Mo native oxide, modeled as a-MoO3 with 4.1 OH/nm², reaction Hacac → acac* + H* (by O-H scission; Hacac = acetylacetone (enol)), surface cell area 1.46 nm² by r²SCAN+rVV10 (remark: this method missed its lab check on barriers; one patch of a glass that a learned potential made) → apparent barrier (transition state vs. separated reactants) -0.54 eV
the gas-phase dissociative ionization e⁻ + PH2Cl → PHCl⁺ + H + 2 e⁻ by ωB97M-V//ωB97X-D3(BJ) (remark: not checked against measurements) → thermodynamic threshold (T = 0 K) 12.24 eV
polar orthorhombic HfO2 (space group 29) with cation-site Pb at 3.12% and compensating O vacancies on 1.56% of the O sublattice, zero stress, one Hf31PbO63 special quasirandom structure (SQS) by DFT-HSE06 (remark: not checked against measurements) → cell parameter a 5.262 angstrom, unit-cell edge b 5.033 angstrom, lattice parameter c 5.080 angstrom
the gas-phase dissociative electron attachment e⁻ + TiEtCl → TiEt + Cl⁻ by B2GP-PLYP-D3(BJ)//ωB97X-D3(BJ) (remark: not checked against measurements) → thermodynamic threshold (T = 0 K) 1.55 eV
polar orthorhombic Hf0.5Zr0.5O2 (space group 29) with cation-site Gd at 6.25% and compensating O vacancies on 1.56% of the O sublattice, (001) film, +1% epitaxial strain, one Hf15Zr15Gd2O63 SQS supercell by r²SCAN+rVV10 → mean Born dynamical charge of Gd 4.02 e, mean Born dynamical charge of Hf 5.22 e, mean Born dynamical charge of Zr 5.29 e, mean Born dynamical charge of O -2.63 e
V_Si near SiO2/4H-SiC on the polar (0001) and (000-1) faces, 0.7 Å into the 4H-SiC from interface 1, the Si face, (0001), of 4H-SiC against SiO2, at a site bonded to 3 C + 1 O by DFT-HSE06 (remark: one site in one model; the defect moves or rebonds away from this site; includes a wider rearrangement of the stack; not converged with the cell's size; this method missed its lab check; includes rebonding) → mass-weighted displacement ΔQ between charge states 0 and -2 22.8 amu^½ Å
isolated Co⁰–Cs⁰ atom pair, lowest electronic state found, relative to the separated-atom limit by scalar-relativistic PBE0 (remark: not checked against measurements) → interatomic potential energy U(r) at r = 1.3 Å 37.57 eV, interatomic potential energy U(r) at r = 1.4 Å 23.88 eV, interatomic potential energy U(r) at r = 1.5 Å 15.15 eV, interatomic potential energy U(r) at r = 1.6 Å 9.613 eV, interatomic potential energy U(r) at r = 1.8 Å 3.787 eV, interatomic potential energy U(r) at r = 2 Å 1.332 eV
α-cristobalite SiO2(101) with a single-silanol density of 4.9 nm⁻², band of the symmetric C-H stretch of CH3 bonded to C (3 modes per cell) at the reacting site after the step O-H* + Hf(NEtMe)4 → O-Hf(NEtMe)3* + HNEtMe, 1.6 nm² surface cell by rev-vdW-DF2 (remark: such values missed their lab check in r2SCAN+rVV10; the product may have lower forms) → intensity-weighted band centre (harmonic) 2936 cm⁻¹